Computed values

Rh(111) (clean surface), surface Rh atom (bonded to 9 Rh, and to C and Ni of the adsorbate; 0.2 Å above the adsorbate-free surface's top heavy atom; one of 2 alike) beside the adsorbed product of the step Ni(CO)4 → Ni(CO)3* + CO*, coverage 1.01 per nm² by r²SCAN ΔSCF on r²SCAN+rVV10 geometries (remark: its lab check passed, but had no case like this; the product may have lower forms) → core-level Rh 3d5/2 binding energy (from the Fermi level, calibrated to one measured line) 307.47 eV, core-level Rh 3d5/2 binding-energy shift (relative to the substrate's own line) 0.25 eV, initial-state part of the Rh 3d5/2 shift (relative to the substrate's own line) -0.05 eV, final-state (screening) part of the Rh 3d5/2 shift (relative to the substrate's own line) 0.30 eV